First-principles data

We ran AM05 on Cl substituting for O (site 1 of 2) in orthorhombic Ca$_{2}$O$_{3}$V (space group Immm, No. 71) (1 in 24) (remark: doubtful: it includes the strain energy of another functional's geometry) and found that its substitutional energy is 4.8 eV.
When Ag substituting for Ta (3-fold site) in ε-NTa (space group P$\bar{6}$2m, No. 189) (1 in 18) is calculated with LDA (remark: doubtful: it includes the strain energy of another functional's geometry), the substitutional energy is 4.9 eV.
When Sb substituting for Ge in trigonal Ge$_{2}$Ta (space group P3$_{2}$12, No. 153) (1 in 18) is calculated with OFR2 (remark: doubtful: it includes the strain energy of another functional's geometry), the substitutional energy is 1.0 eV.
We ran optB88-vdW on Ge substituting for Al in hexagonal AlIn$_{2}$N$_{3}$ (space group P6$_{3}$mc, No. 186) (1 in 8) (remark: doubtful: it includes the strain energy of another functional's geometry) and found that its substitutional energy is 3.1 eV.
When Cd substituting for Au in tetragonal AuGa$_{2}$Pd$_{2}$ (space group P4/mbm, No. 127) (1 in 6) is calculated with rev-vdW-DF2 (remark: doubtful: it includes the strain energy of another functional's geometry), the substitutional energy is -0.1 eV.
When Cl substituting for F in rhombohedral BaF$_{6}$Rh (space group R$\bar{3}$m, No. 166) (1 in 18) is calculated with PBEsol, the substitutional energy is 1.9 eV.
We ran PET-OMAD-S (machine-learned potential) on Si substituting for Al (site 2 of 2) in trigonal ordered Ga$_{0.5}$Al$_{0.5}$As$_{0.75}$Sb$_{0.25}$ (space group P3m1, No. 156) (1 in 8) and found that its substitutional energy is 1.2 eV.
When Ca substituting for Hf in cotunnite HfO2 (space group Pnma) (1 in 16) is calculated with vdW-DF-cx (remark: doubtful: it includes the strain energy of another functional's geometry), the substitutional energy is 6.0 eV.
We ran PET-MAD-S 1.6 (machine-learned potential) on Ge substituting for Sn in tetragonal Sn$_{2}$TiV$_{5}$ (space group P$\bar{4}$m2, No. 115) (1 in 8) and found that its substitutional energy is -1.0 eV.
We ran N12 on Se substituting for S in tetragonal AgCo$_{2}$S$_{4}$ (space group I4$_{1}$/amd, No. 141) (1 in 16) (remark: doubtful: it includes the strain energy of another functional's geometry) and found that its substitutional energy is 0.1 eV.
We ran SCAN+rVV10 on Ge substituting for As (site 1 of 3) in monoclinic AgAs$_{3}$Sn$_{2}$ (space group Cc, No. 9) (1 in 18) (remark: doubtful: it includes the strain energy of another functional's geometry) and found that its substitutional energy is 0.4 eV.
We ran HSE06 on N substituting for C (site 4 of 6) in rhombohedral ordered SnSi$_{2.5}$Ge$_{0.5}$C$_{3}$ (space group R3m, No. 160) (1 in 18) and found that its substitutional energy is 0.6 eV.
When Rh substituting for vanadium in A15 GeV$_{3}$ (space group Pm$\bar{3}$n, No. 223) (1 in 24) is calculated with MACE-MPA-0 (machine-learned potential), the substitutional energy is -0.6 eV.
When Ru substituting for W in tetragonal BaO$_{4}$W (1 in 4) is calculated with vdW-DF2 (remark: doubtful: it includes the strain energy of another functional's geometry), the substitutional energy is 6.2 eV.
When In substituting for Au in cubic Au$_{2}$MgY (space group Fm$\bar{3}$m, No. 225) (1 in 16) is calculated with OFR2 (remark: doubtful: it includes the strain energy of another functional's geometry), the substitutional energy is 0.7 eV.
We ran AM05 on Mo substituting for Ta in tetragonal AgHfTa (space group P4/nmm, No. 129) (1 in 8) (remark: doubtful: it includes the strain energy of another functional's geometry) and found that its substitutional energy is -0.2 eV.